HSE06 on r²SCAN geometries run on amorphous InGaZnO_x (In/Ga/Zn molar ratio 2/3/1), H atom (neighbours Zn at 1.64 Å (which has 3 O), Zn at 1.66 Å (3 O); nearest O at 2.48 and 2.77 Å) at an O vacancy holding one H (charge -1; as H on metal; the missing O was bonded to 1 In, 1 Ga and 2 Zn; nearest metals Zn at 1.8 Å, Zn at 1.9 Å, Ga at 2.1 Å, In at 2.4 Å and In at 3.4 Å) (remark: such values missed their lab check, which had only other elements; a learned potential made the glass; metals trap two of the electrons, and in HSE06 such forms are almost never as stable as charge +1; the sign means little, as η is near 1) finished: quadrupole coupling C_Q of ²H = -0.045 MHz, field-gradient asymmetry η = 0.90
DFT-r2SCAN run on indium zinc oxide (amorphous, 2 In per 1 Zn), H atom (of a hydroxyl; nearest O at 1.016 and 2.77 Å; its O has Zn at 2.10 Å (which has 4 O), In at 2.15 Å (5 O), In at 2.23 Å (5 O); H at 1.260 Å) at two interstitial H from a split H2 (charge 0; as one H on metal and a hydroxyl; the metals nearest to either H are Zn at 1.8 Å, In at 2.0 Å, Zn at 2.5 Å, In at 2.6 Å and In at 2.6 Å) (remark: such values missed their lab check, which had only other elements; a learned potential made the glass) finished: quadrupole coupling C_Q of ²H = 0.173 MHz, field-gradient asymmetry η = 0.05
DFT-r2SCAN run on non-crystalline In₂O₃, H atom (of a hydroxyl; nearest O at 0.969 and 2.34 Å; its O has In at 2.35 Å (which has 7 O), In at 2.43 Å (5 O), In at 2.46 Å (5 O)) at interstitial H (charge -1; as a hydroxyl; nearest metals In at 2.6 Å, In at 2.7 Å, In at 2.8 Å, In at 2.8 Å and In at 2.9 Å) (remark: such values missed their lab check, which had only other elements; a learned potential made the glass; metals trap two of the electrons, and in HSE06 such forms are almost never as stable as charge +1; includes a lasting rearrangement of the glass) finished: quadrupole coupling C_Q of ²H = 0.298 MHz, field-gradient asymmetry η = 0.03
HSE06 on r²SCAN geometries run on gallium zinc oxide (amorphous, 1 Ga per 1 Zn), H atom (neighbours Zn at 1.65 Å (which has 3 O), Zn at 1.79 Å (4 O); nearest O at 2.67 and 2.68 Å) at interstitial H (charge -1; as H on metal; nearest metals Zn at 1.6 Å, Zn at 1.8 Å, Ga at 2.8 Å, Zn at 2.9 Å and Zn at 2.9 Å) (remark: such values missed their lab check, which had only other elements; a learned potential made the glass; usually not the lowest form at this charge) finished: quadrupole coupling C_Q of ²H = 0.066 MHz, field-gradient asymmetry η = 0.22
DFT-r2SCAN run on indium gallium oxide (amorphous, 3 In per 1 Ga), H atom (of a hydroxyl; nearest O at 0.970 and 2.29 Å; its O has In at 2.21 Å (which has 5 O), In at 2.24 Å (6 O), In at 2.25 Å (6 O)) at an O vacancy holding two H (charge +2; as one H on metal and a hydroxyl; the missing O was bonded to 3 In and 1 Ga; nearest metals In at 2.1 Å, Ga at 2.2 Å, In at 2.2 Å, In at 2.5 Å and In at 3.4 Å) (remark: such values missed their lab check, which had only other elements; a learned potential made the glass) finished: quadrupole coupling C_Q of ²H = 0.289 MHz, field-gradient asymmetry η = 0.03
LAK on r²SCAN geometries run on amorphous InGaZnO_x (In/Ga/Zn molar ratio 4/1/1), H atom (neighbours Zn at 1.56 Å (which has 3 O), In at 2.35 Å (6 O); nearest O at 2.66 and 2.67 Å) at interstitial H (charge -1; as H on metal; nearest metals Zn at 1.6 Å, In at 2.4 Å, Ga at 2.9 Å, In at 3.0 Å and In at 3.0 Å) (remark: such values missed their lab check, which had only other elements; a learned potential made the glass; usually not the lowest form at this charge) finished: quadrupole coupling C_Q of ²H = 0.067 MHz, field-gradient asymmetry η = 0.22
HSE06 on r²SCAN geometries run on gallium zinc oxide (amorphous, 1 Ga per 5 Zn), H atom (neighbours Zn at 1.68 Å (which has 3 O), Zn at 1.73 Å (3 O); nearest O at 2.53 and 2.75 Å) at an O vacancy holding one H (charge -1; as H on metal; the missing O was bonded to 4 Zn; nearest metals Zn at 1.6 Å, Zn at 1.7 Å, Zn at 1.7 Å, Zn at 2.2 Å and Zn at 3.5 Å) (remark: such values missed their lab check, which had only other elements; a learned potential made the glass; metals trap two of the electrons, and in HSE06 such forms are almost never as stable as charge +1) finished: quadrupole coupling C_Q of ²H = -0.040 MHz, field-gradient asymmetry η = 0.67
HSE06 on r²SCAN geometries run on indium zinc oxide (amorphous, 1 In per 5 Zn), H atom (of a hydroxyl; nearest O at 1.025 and 1.49 Å; its O has Zn at 1.94 Å (which has 4 O), In at 2.02 Å (4 O)) at an O vacancy holding two H (charge +2; as one H on metal and a hydroxyl; the missing O was bonded to 2 In and 2 Zn; nearest metals Zn at 1.9 Å, Zn at 1.9 Å, In at 2.6 Å, In at 2.9 Å and Zn at 3.3 Å) (remark: such values missed their lab check, which had only other elements; a learned potential made the glass) finished: quadrupole coupling C_Q of ²H = 0.142 MHz, field-gradient asymmetry η = 0.21
HSE06 on r²SCAN geometries run on gallium zinc oxide (amorphous, 2 Ga per 1 Zn), H atom (of a hydroxyl; nearest O at 0.977 and 2.31 Å; its O has Ga at 1.89 Å (which has 4 O), Zn at 2.15 Å (4 O), Zn at 2.15 Å (5 O)) at interstitial H (charge +1; as a hydroxyl; nearest metals Ga at 2.3 Å, Zn at 2.6 Å, Zn at 2.6 Å, Ga at 3.1 Å and Zn at 3.1 Å) (remark: such values missed their lab check, which had only other elements; a learned potential made the glass) finished: quadrupole coupling C_Q of ²H = 0.265 MHz, field-gradient asymmetry η = 0.08
DFT-r2SCAN run on indium gallium oxide (amorphous, 2 In per 1 Ga), H atom (of a hydroxyl; nearest O at 0.986 and 1.98 Å; its O has In at 2.15 Å (which has 5 O), In at 2.20 Å (6 O), In at 2.25 Å (6 O)) at interstitial H (charge +1; as a hydroxyl; nearest metals In at 2.5 Å, In at 2.7 Å, Ga at 2.7 Å, In at 2.7 Å and In at 2.9 Å) (remark: such values missed their lab check, which had only other elements; a learned potential made the glass) finished: quadrupole coupling C_Q of ²H = 0.230 MHz, field-gradient asymmetry η = 0.06
HSE06 on r²SCAN geometries run on amorphous In-Zn oxide (In:Zn = 1:1), H atom (neighbours Zn at 1.73 Å (which has 3 O), In at 1.92 Å (5 O); nearest O at 2.78 and 2.79 Å) at interstitial H (charge -1; as H on metal; nearest metals Zn at 1.7 Å, In at 1.9 Å, Zn at 2.9 Å, Zn at 3.3 Å and Zn at 3.4 Å) (remark: such values missed their lab check, which had only other elements; a learned potential made the glass; usually not the lowest form at this charge; includes a lasting rearrangement of the glass) finished: quadrupole coupling C_Q of ²H = 0.058 MHz, field-gradient asymmetry η = 0.25
DFT-r2SCAN run on indium gallium oxide (amorphous, 1 In per 2 Ga), H atom (neighbours Ga at 1.58 Å (which has 4 O); nearest O at 2.64 and 2.66 Å) at an O vacancy holding one H (charge +1; as H on metal; the missing O was bonded to 3 Ga; nearest metals Ga at 1.9 Å, Ga at 2.3 Å, Ga at 2.7 Å, Ga at 2.9 Å and Ga at 2.9 Å) (remark: such values missed their lab check, which had only other elements; a learned potential made the glass) finished: quadrupole coupling C_Q of ²H = 0.072 MHz, field-gradient asymmetry η = 0.09
HSE06 on r²SCAN geometries run on amorphous InGaZnO_x (In/Ga/Zn molar ratio 3/2/1), H atom (of a hydroxyl; nearest O at 0.984 and 1.80 Å; its O has Ga at 1.99 Å (which has 5 O), Ga at 2.04 Å (6 O)) at interstitial H (charge -1; as a hydroxyl; nearest metals Zn at 2.4 Å, Ga at 2.4 Å, Ga at 2.5 Å, Ga at 2.7 Å and In at 2.9 Å) (remark: such values missed their lab check, which had only other elements; a learned potential made the glass; metals trap two of the electrons, and in HSE06 such forms are almost never as stable as charge +1; includes a lasting rearrangement of the glass) finished: quadrupole coupling C_Q of ²H = 0.230 MHz, field-gradient asymmetry η = 0.00
LAK on r²SCAN geometries run on amorphous InGaZnO_x (In/Ga/Zn molar ratio 2/1/1), H atom (of a hydroxyl; nearest O at 0.966 and 2.12 Å; its O has In at 2.12 Å (which has 6 O), In at 2.12 Å (6 O)) at interstitial H (charge +1; as a hydroxyl; nearest metals In at 2.5 Å, In at 2.5 Å, Ga at 2.5 Å, Ga at 2.5 Å and In at 2.9 Å) (remark: such values missed their lab check, which had only other elements; a learned potential made the glass) finished: quadrupole coupling C_Q of ²H = 0.294 MHz, field-gradient asymmetry η = 0.03
DFT-r2SCAN run on amorphous In-Ga-Zn oxide (In:Ga:Zn = 1:3:6), H atom (neighbours Zn at 1.57 Å (which has 3 O), Zn at 1.85 Å (3 O); nearest O at 2.46 and 2.49 Å) at interstitial H (charge -1; as H on metal; nearest metals Zn at 1.6 Å, Zn at 1.8 Å, Ga at 2.5 Å, Zn at 3.1 Å and In at 3.2 Å) (remark: such values missed their lab check, which had only other elements; a learned potential made the glass; usually not the lowest form at this charge) finished: quadrupole coupling C_Q of ²H = 0.066 MHz, field-gradient asymmetry η = 0.34
HSE06 on r²SCAN geometries run on amorphous In-Ga-Zn oxide (In:Ga:Zn = 1:4:1), H atom (of a hydroxyl; nearest O at 0.974 and 2.26 Å; its O has Ga at 1.93 Å (which has 4 O), In at 2.21 Å (5 O)) at interstitial H (charge +1; as a hydroxyl; nearest metals Ga at 2.4 Å, Ga at 2.6 Å, In at 2.6 Å, Zn at 2.8 Å and In at 3.3 Å) (remark: such values missed their lab check, which had only other elements; a learned potential made the glass; includes a lasting rearrangement of the glass) finished: quadrupole coupling C_Q of ²H = 0.274 MHz, field-gradient asymmetry η = 0.07
HSE06 on r²SCAN geometries run on amorphous InGaZnO_x (In/Ga/Zn molar ratio 2/1/3), H atom (neighbours Zn at 1.62 Å (which has 3 O), In at 1.89 Å (5 O); nearest O at 2.24 and 2.34 Å) at interstitial H (charge -1; as H on metal; nearest metals Zn at 1.6 Å, In at 1.9 Å, Zn at 2.4 Å, Zn at 2.5 Å and Ga at 2.9 Å) (remark: such values missed their lab check, which had only other elements; a learned potential made the glass; usually not the lowest form at this charge) finished: quadrupole coupling C_Q of ²H = 0.052 MHz, field-gradient asymmetry η = 0.69
LAK on r²SCAN geometries run on indium zinc oxide (amorphous, 1 In per 3 Zn), H atom (of a hydroxyl; nearest O at 0.982 and 1.98 Å; its O has Zn at 2.07 Å (which has 5 O), Zn at 2.17 Å (4 O), In at 2.21 Å (5 O)) at interstitial H (charge -1; as a hydroxyl; nearest metals In at 2.4 Å, In at 2.5 Å, Zn at 2.6 Å, Zn at 2.8 Å and In at 3.0 Å) (remark: such values missed their lab check, which had only other elements; a learned potential made the glass; it may ionize in a larger cell; metals trap two of the electrons, and in HSE06 such forms are almost never as stable as charge +1) finished: quadrupole coupling C_Q of ²H = 0.245 MHz, field-gradient asymmetry η = 0.11
HSE06 on r²SCAN geometries run on non-crystalline Ga₂O₃, H atom (neighbours Ga at 1.65 Å (which has 4 O), Ga at 1.80 Å (5 O); nearest O at 2.23 and 2.36 Å) at interstitial H (charge -1; as H on metal; nearest metals Ga at 1.7 Å, Ga at 1.8 Å, Ga at 2.6 Å, Ga at 2.9 Å and Ga at 3.2 Å) (remark: such values missed their lab check, which had only other elements; a learned potential made the glass; usually not the lowest form at this charge) finished: quadrupole coupling C_Q of ²H = 0.085 MHz, field-gradient asymmetry η = 0.05
HSE06 on r²SCAN geometries run on amorphous In-Ga-Zn oxide (In:Ga:Zn = 2:1:2), H atom (of a hydroxyl; nearest O at 0.985 and 1.80 Å; its O has Zn at 1.93 Å (which has 4 O), Zn at 1.96 Å (4 O)) at interstitial H (charge -1; as a hydroxyl; nearest metals Zn at 2.4 Å, In at 2.5 Å, Zn at 2.6 Å, Zn at 3.0 Å and In at 3.0 Å) (remark: such values missed their lab check, which had only other elements; a learned potential made the glass; it may ionize in a larger cell; metals trap two of the electrons, and in HSE06 such forms are almost never as stable as charge +1; includes a lasting rearrangement of the glass) finished: quadrupole coupling C_Q of ²H = 0.234 MHz, field-gradient asymmetry η = 0.06
DFT-r2SCAN run on amorphous In-Ga-Zn oxide (In:Ga:Zn = 3:1:1), H atom (neighbours Zn at 1.67 Å (which has 3 O), In at 1.94 Å (5 O); nearest O at 2.49 and 2.62 Å; H at 2.30 Å) at an O vacancy holding two H (charge 0; as two H on metals; the missing O was bonded to 3 In and 1 Zn; nearest metals In at 2.1 Å, In at 2.1 Å, Zn at 2.3 Å, In at 2.5 Å and Zn at 2.9 Å) (remark: such values missed their lab check, which had only other elements; a learned potential made the glass) finished: quadrupole coupling C_Q of ²H = 0.068 MHz, field-gradient asymmetry η = 0.15
LAK on r²SCAN geometries run on indium gallium oxide (amorphous, 1 In per 5 Ga), H atom (neighbours Ga at 1.58 Å (which has 4 O), Ga at 2.11 Å (4 O); nearest O at 2.34 and 2.39 Å) at interstitial H (charge -1; as H on metal; nearest metals Ga at 1.6 Å, Ga at 2.1 Å, In at 2.9 Å, Ga at 3.0 Å and Ga at 3.0 Å) (remark: such values missed their lab check, which had only other elements; a learned potential made the glass; usually not the lowest form at this charge) finished: quadrupole coupling C_Q of ²H = 0.075 MHz, field-gradient asymmetry η = 0.11
HSE06 on r²SCAN geometries run on amorphous InGaZnO_x (In/Ga/Zn molar ratio 1/2/1), H atom (neighbours In at 1.70 Å (which has 5 O); nearest O at 2.17 and 2.64 Å) at interstitial H (charge -1; as H on metal; nearest metals In at 1.7 Å, Ga at 2.5 Å, Ga at 3.1 Å, Ga at 3.1 Å and In at 3.2 Å) (remark: such values missed their lab check, which had only other elements; a learned potential made the glass; usually not the lowest form at this charge) finished: quadrupole coupling C_Q of ²H = 0.066 MHz, field-gradient asymmetry η = 0.09
LAK on r²SCAN geometries run on indium gallium oxide (amorphous, 1 In per 1 Ga), H atom (of a hydroxyl; nearest O at 0.971 and 1.90 Å; its O has Ga at 1.99 Å (which has 5 O), In at 2.29 Å (6 O)) at interstitial H (charge -1; as a hydroxyl; nearest metals Ga at 2.4 Å, In at 2.5 Å, In at 2.6 Å, Ga at 3.1 Å and In at 3.2 Å) (remark: such values missed their lab check, which had only other elements; a learned potential made the glass; metals trap two of the electrons, and in HSE06 such forms are almost never as stable as charge +1; includes a lasting rearrangement of the glass) finished: quadrupole coupling C_Q of ²H = 0.274 MHz, field-gradient asymmetry η = 0.02
DFT-r2SCAN run on gallium zinc oxide (amorphous, 5 Ga per 1 Zn), H atom (of a hydroxyl; nearest O at 0.993 and 1.68 Å; its O has Ga at 1.92 Å (which has 4 O), Ga at 1.95 Å (5 O)) at interstitial H (charge +1; as a hydroxyl; nearest metals Ga at 2.3 Å, Ga at 2.4 Å, Ga at 2.7 Å, Ga at 2.9 Å and Ga at 3.0 Å) (remark: such values missed their lab check, which had only other elements; a learned potential made the glass) finished: quadrupole coupling C_Q of ²H = 0.209 MHz, field-gradient asymmetry η = 0.11
HSE06 on r²SCAN geometries run on indium zinc oxide (amorphous, 1 In per 2 Zn), H atom (neighbours Zn at 1.67 Å (which has 3 O), Zn at 1.70 Å (3 O); nearest O at 2.61 and 2.81 Å) at an O vacancy holding one H (charge +1; as H on metal; the missing O was bonded to 1 In and 3 Zn; nearest metals Zn at 1.9 Å, Zn at 2.0 Å, In at 2.3 Å, Zn at 2.6 Å and Zn at 3.4 Å) (remark: such values missed their lab check, which had only other elements; a learned potential made the glass) finished: quadrupole coupling C_Q of ²H = 0.059 MHz, field-gradient asymmetry η = 0.40
LAK on r²SCAN geometries run on amorphous In-Ga-Zn oxide (In:Ga:Zn = 5:1:3), H atom (of a hydroxyl; nearest O at 1.023 and 1.54 Å; its O has In at 2.24 Å (which has 5 O), In at 2.25 Å (6 O), In at 2.26 Å (5 O)) at an O vacancy holding two H (charge +2; as one H on metal and a hydroxyl; the missing O was bonded to 2 In and 2 Zn; nearest metals In at 1.9 Å, Zn at 2.1 Å, Zn at 2.2 Å, In at 2.6 Å and Zn at 3.7 Å) (remark: such values missed their lab check, which had only other elements; a learned potential made the glass) finished: quadrupole coupling C_Q of ²H = 0.139 MHz, field-gradient asymmetry η = 0.04
DFT-r2SCAN run on amorphous In-Ga-Zn oxide (In:Ga:Zn = 1:1:4), H atom (neighbours In at 1.83 Å (which has 5 O), In at 2.06 Å (4 O), Zn at 2.16 Å (4 O); nearest O at 2.34 and 2.51 Å) at interstitial H (charge -1; as H on metal; nearest metals In at 1.8 Å, In at 2.1 Å, Zn at 2.2 Å, Zn at 2.4 Å and Zn at 3.2 Å) (remark: such values missed their lab check, which had only other elements; a learned potential made the glass; usually not the lowest form at this charge) finished: quadrupole coupling C_Q of ²H = 0.037 MHz, field-gradient asymmetry η = 0.65
DFT-r2SCAN run on amorphous In-Ga-Zn oxide (In:Ga:Zn = 10:1:1), H atom (neighbours In at 1.75 Å (which has 4 O); nearest O at 2.49 and 2.77 Å) at an O vacancy with one H 2.7 Å away (charge -1; as H on metal; the missing O was bonded to 3 In; the metals nearest to the vacant site are Ga at 1.6 Å, In at 2.1 Å, In at 2.1 Å, In at 2.2 Å and In at 3.9 Å) (remark: such values missed their lab check, which had only other elements; a learned potential made the glass; it may ionize in a larger cell; metals trap two of the electrons, and in HSE06 such forms are almost never as stable as charge +1) finished: quadrupole coupling C_Q of ²H = 0.056 MHz, field-gradient asymmetry η = 0.07
DFT-r2SCAN run on InGaZnO₄ (amorphous, low density, 5.53 g/cm³), H atom (of a hydroxyl; nearest O at 0.967 and 2.52 Å; its O has In at 2.18 Å (which has 6 O), In at 2.25 Å (6 O)) at interstitial H (charge +1; as a hydroxyl; nearest metals In at 2.7 Å, In at 2.8 Å, In at 3.0 Å, Ga at 3.2 Å and Ga at 3.3 Å) (remark: such values missed their lab check, which had only other elements; a learned potential made the glass; includes a lasting rearrangement of the glass) finished: quadrupole coupling C_Q of ²H = 0.303 MHz, field-gradient asymmetry η = 0.02